Calculated properties

Q: What does PET-OMat-S (machine-learned potential) give for hexagonal Mg3Y3RhSi2 in No. 189?
A: The c44 is 60.07 GPa, the νH is 0.232, the longitudinal wave speed cL in a polycrystal is 5.666 km s⁻¹, the transverse wave speed cT in a polycrystalline solid is 3.348 km s⁻¹ and the Debye temperature ΘD from the average sound velocity is 398.5 K.

Q: What does PBEsol give for tetragonal In2PBi in No. 122?
A: The c44 is 30.09 GPa, the νH is 0.302, the longitudinal wave speed cL in a polycrystal is 3.508 km s⁻¹, the transverse wave speed cT in a polycrystalline solid is 1.867 km s⁻¹ and the Debye temperature ΘD from the average sound velocity is 197.8 K.

Q: What does PBEsol give for tetragonal MoZnAl2 in No. 119?
A: The c44 is 109.5 GPa, the νH is 0.212, the longitudinal wave speed cL in a polycrystal is 6.865 km s⁻¹, the transverse wave speed cT in a polycrystalline solid is 4.152 km s⁻¹ and the Debye temperature ΘD from the average sound velocity is 562.0 K.

Q: What does MACE-MPA-0 (machine-learned potential) give for tetragonal Ag2SeI4 in No. 87?
A: The c44 is 5.18 GPa, the νH is 0.139, the longitudinal wave speed cL in a polycrystal is 1.583 km s⁻¹, the transverse wave speed cT in a polycrystalline solid is 1.025 km s⁻¹ and the Debye temperature ΘD from the average sound velocity is 98.67 K.

Q: What does PET-OMAD-S (machine-learned potential) give for WTiGe2 in P-6m2?
A: The c44 is 156.8 GPa, the νH is 0.323, the longitudinal wave speed cL in a polycrystal is 4.961 km s⁻¹, the transverse wave speed cT in a polycrystalline solid is 2.536 km s⁻¹ and the Debye temperature ΘD from the average sound velocity is 338.1 K.

Task: estimate the PBEsol result for cubic YScZnNi in No. 216.
Answer: c44 16.84 GPa, unscreened plasma energy averaged over polarisation directions 4.032 eV, ρ × λ (directional average) 13.76 10⁻¹⁶ Ω m², νH 0.382, longitudinal wave speed cL in a polycrystal 4.512 km s⁻¹ and transverse wave speed cT in a polycrystalline solid 1.973 km s⁻¹

Task: estimate the PET-OMat-S (machine-learned potential) result for Lu2S2Te in P-3m1.
Answer: c44 36.56 GPa, νH 0.352, longitudinal wave speed cL in a polycrystal 3.673 km s⁻¹, transverse wave speed cT in a polycrystalline solid 1.755 km s⁻¹ and Debye temperature ΘD from the average sound velocity 200.1 K

Q: What does MACE-MPA-0 (machine-learned potential) give for rhombohedral Mo3PtSe8 in No. 148?
A: The c44 is 62.93 GPa, the νH is 0.295, the longitudinal wave speed cL in a polycrystal is 4.798 km s⁻¹, the transverse wave speed cT in a polycrystalline solid is 2.586 km s⁻¹ and the Debye temperature ΘD from the average sound velocity is 320.1 K.

Task: estimate the LDA result for Na2LiPb in F-43m.
Answer: c44 18.57 GPa and νH 0.308

Task: estimate the SevenNet-0 (machine-learned potential) result for rhombohedral BaAu2Sn in No. 166.
Answer: c44 20.21 GPa, νH 0.368, longitudinal wave speed cL in a polycrystal 2.774 km s⁻¹, transverse wave speed cT in a polycrystalline solid 1.268 km s⁻¹ and Debye temperature ΘD from the average sound velocity 139.3 K

Q: What does PET-OMat-S (machine-learned potential) give for TiIrGa5 in P4/mmm?
A: The c44 is 41.36 GPa, the νH is 0.338, the longitudinal wave speed cL in a polycrystal is 4.291 km s⁻¹, the transverse wave speed cT in a polycrystalline solid is 2.125 km s⁻¹ and the Debye temperature ΘD from the average sound velocity is 277.7 K.

Task: estimate the PET-OMat-S (machine-learned potential) result for tetragonal HfPtPdZn in No. 119.
Answer: c44 73.74 GPa and νH 0.385

Q: What does MACE-MPA-0 (machine-learned potential) give for trigonal YZn2Ge2 in No. 164?
A: The c44 is 10.50 GPa, the νH is 0.355, the longitudinal wave speed cL in a polycrystal is 4.171 km s⁻¹, the transverse wave speed cT in a polycrystalline solid is 1.976 km s⁻¹ and the Debye temperature ΘD from the average sound velocity is 240.2 K.

Q: What does MACE-MPA-0 (machine-learned potential) give for rhombohedral Sr2Pd3In in No. 166?
A: The c44 is 18.09 GPa, the νH is 0.316, the longitudinal wave speed cL in a polycrystal is 3.477 km s⁻¹, the transverse wave speed cT in a polycrystalline solid is 1.803 km s⁻¹ and the Debye temperature ΘD from the average sound velocity is 212.7 K.

Q: What does PBEsol give for rhombohedral Ag3AuSe2 in No. 155?
A: The c44 is 0.55 GPa.

Task: estimate the HSE06 result for tetragonal Rb4TlBr5 in No. 79.
Answer: c44 4.14 GPa, frequency of the highest optical mode at Γ in the computed cell 87.08 cm-1, νH 0.286, longitudinal wave speed cL in a polycrystal 2.418 km s⁻¹, transverse wave speed cT in a polycrystalline solid 1.325 km s⁻¹ and Debye temperature ΘD from the average sound velocity 126.9 K